First-principles data

compound, space group, functional, remark, result, measured
MgMn2O8, P-3m1, DFT-LDA, doubtful: it includes the strain energy of another functional's geometry, formation energy from the elements -1.75 eV per atom, -
Hg2Zn5Te7, I-4m2, Stillinger-Weber (force field), -, wavenumber of the lowest-lying optical phonon at the Brillouin zone centre (negative if imaginary) 25.90 cm-1, -
CoNi4Ag3, Cmmm, DFT (PBEsol), -, total magnetic moment per atom 0.47 μ_B/atom, -
GeSe2, I-42d, DFT (r2SCAN), -, theoretical minimum direct band gap 2.238 eV, GeSe2 (P21/c): band gap = 2.5 eV (crystalline)